DFT results

Calculations on Nb4CO2N (No. 123) with DFT (r2SCAN) yield an E_f of -1.25 eV atom⁻¹.
As measured, PbSiO3 (phase not stated) has a formation enthalpy of -1145.7 kJ/mol (298 K). With hybrid DFT (HSE06), we obtain for PbSiO3 (Pm-3m) an E_f of -1.83 eV atom⁻¹.
With revTPSS, we obtain for CuSn6Sb2 (No. 189) (remark: doubtful: it includes the strain energy of another functional's geometry) an E_f of -0.02 eV atom⁻¹.
With SevenNet-0 (machine-learned potential), we obtain for Ca3CdO4 (R-3m) an E_f of -2.51 eV atom⁻¹.
Calculations on Ni3AuSn2 (No. 194) with vdW-DF-cx (remark: doubtful: it includes the strain energy of another functional's geometry) yield an E_f of -0.11 eV atom⁻¹.
With RPA@r²SCAN, we obtain for TaMoN2 (Pmm2) an E_f of -0.79 eV atom⁻¹.
Calculations on Mn5Co6Ge (No. 71) with PET-OMat-S (machine-learned potential) yield an E_f of -0.13 eV atom⁻¹.
Calculations on In6AlN3As4 (R3m) with mBEEF yield an E_f of 0.21 eV atom⁻¹.
Calculations on Sn3Si3C4Ge2 (No. 156) with mBEEF (remark: doubtful: it includes the strain energy of another functional's geometry) yield an E_f of 0.51 eV atom⁻¹.
With SevenNet-0 (machine-learned potential), we obtain for Cu2TlAlSe4 (No. 121) an E_f of -0.44 eV atom⁻¹.
With rMS-RPBEl, we obtain for Ti5GeSi2 (No. 140) (remark: doubtful: it includes the strain energy of another functional's geometry) an E_f of -0.72 eV atom⁻¹.
Calculations on NaSeO4 (No. 2) with DFT (r2SCAN) yield an E_f of -1.01 eV atom⁻¹.
With hybrid DFT (HSE06), we obtain for Gd2Cu2In (No. 127) an E_f of -0.38 eV atom⁻¹.
Calculations on Mg4Bi2N (No. 139) with DFT (r2SCAN) yield an E_f of -0.49 eV atom⁻¹.
With DFT (r2SCAN), we obtain for CeAg3Bi2 (No. 164) an E_f of -0.24 eV atom⁻¹.
Calculations on Mn2Co3GaS8 (No. 166) with DFT (PBEsol) (remark: not the ground state) yield an E_f of -0.54 eV atom⁻¹.
Calculations on LaYAl2O6 (Pmma) (Pmma order with 67% unlike pairs) with MACE-MPA-0 (machine-learned potential) yield an E_f of -3.44 eV atom⁻¹.
Calculations on MgHf2N (C2/m) with DFT (PBEsol) (remark: doubtful: it relaxed to a cell whose proportions differ from the given one's by over 8%) yield an E_f of -0.97 eV atom⁻¹.
Calculations on Zr4CoRh5Sn4 (Pm) with PET-OMat-S (machine-learned potential) yield an E_f of -0.73 eV atom⁻¹.
With DFT (r2SCAN), we obtain for BaZrPI (R3m) an E_f of -1.28 eV atom⁻¹.
Calculations on Ti4C2TeSe (No. 187) with SevenNet-l3i5 (machine-learned potential) yield an E_f of -0.93 eV atom⁻¹.
Calculations on MgMn2Rh3 (P4/mmm) with MS1 (remark: doubtful: it includes the strain energy of another functional's geometry) yield an E_f of -0.41 eV atom⁻¹.
Calculations on CF2O3S2 (No. 152) with DFT (r2SCAN) (remark: doubtful: it includes the strain energy of another functional's geometry) yield an E_f of -0.96 eV atom⁻¹.
With DFT (r2SCAN), we obtain for foordite (Nb2SnO6) an E_f of -2.64 eV atom⁻¹.